optB86b-vdW run on AlSbO3 (R-3) finished: calculated energy gap of a single layer in vacuum = 3.85 eV
r2SCAN+D4 run on BiSb (#160), orbitals: Bi Sb finished: calculated energy gap of a single layer in vacuum = 1.32 eV
r2SCAN+rVV10 run on BiTeI (#156) finished: calculated energy gap of a single layer in vacuum = 1.86 eV
r2SCAN+D4 run on BOF (Pca21), orbitals: B F O finished: calculated energy gap of a single layer in vacuum = 10.11 eV
rev-vdW-DF2 run on LaHCl (#166) finished: calculated energy gap of a single layer in vacuum = 0.00 eV
r2SCAN+rVV10 run on LuGaBr (#164) finished: calculated energy gap of a single layer in vacuum = 0.08 eV
rev-vdW-DF2 run on CsNaO (#166) finished: calculated energy gap of a single layer in vacuum = 0.69 eV
rev-vdW-DF2 run on Ba4TlN2 (#166) finished: calculated energy gap of a single layer in vacuum = 0.00 eV
vdW-DF-cx run on AlOCl (#59) finished: calculated energy gap of a single layer in vacuum = 5.82 eV
vdW-DF3-opt2 run on MoO2Br2 (#9) finished: calculated energy gap of a single layer in vacuum = 1.08 eV